* H-Si(111) surface with each top Si atom singly terminated, etch step (*Si)GeF3 + HCl(g) → *SiH + GeClF3(g) (HCl breaking the last Ge-Si back bond), 1.15 nm² cell: HSE06-D3(BJ)//r²SCAN+rVV10 (remark: r2SCAN+rVV10 missed its lab check on barriers; a lower path may exist) activation barrier (from the adsorbed state) 2.14 eV, transition-state energy (relative to the separated reactants) 1.86 eV, reverse barrier (from the adsorbed products) 1.81 eV
* amorphous SiO2 with 4.1 OH per nm², reaction BuCCH → C6H9* + H* (by C-H scission, opening one of the surface's Si-O bonds; BuCCH = 1-hexyne), 1.45 nm² cell: optB88-vdW//r²SCAN+rVV10 (remark: r2SCAN+rVV10 missed its lab check on barriers; a higher saddle may lie on the way; one patch of a glass that a learned potential made; the slab has a lower form) activation barrier (from the adsorbed state) 2.26 eV, transition-state energy (relative to the separated reactants) 1.12 eV
* H-covered Si(001)-2×1, with its top layer of Ge, reaction H* + H* → H2(g) (recombinative desorption) with one atom from each of two neighbouring top atoms that aren't dimerised (GeH-H and GeH-H), 2.36 nm² cell: r²SCAN+rVV10 (remark: this method missed its lab check on barriers; a lower path may exist) activation barrier 2.23 eV, reverse barrier (from the adsorbed products) 2.32 eV
* amorphous Al₂O₃ film surface with an areal OH density of 7.2/nm², reaction O-H* + HfCpCl3 → O-HfCl3* + CpH (HfCpCl3 = trichloro(cyclopentadienyl)hafnium), 1.11 nm² cell: optB88-vdW//r²SCAN+rVV10 (remark: r2SCAN+rVV10 missed its lab check on barriers; a higher saddle may lie on the way; includes a surface proton's move; one patch of a glass that a learned potential made; other bonds change too; the slab has a lower form) activation barrier (from the adsorbed state) 1.11 eV
* β-Si₃N₄ (10-10) surface with NH₂ and NH densities of 4.5 and 4.5 nm⁻², respectively, reaction NH2* + HCOOH → O2CH* + NH3 (surface group's replacement), 1.32 nm² cell: r²SCAN+rVV10 (remark: not checked against measurements; a barrierless path may exist) activation barrier (from the adsorbed state) 0.99 eV, transition-state energy (relative to the separated reactants) 0.07 eV, reverse barrier (from the adsorbed products) 1.01 eV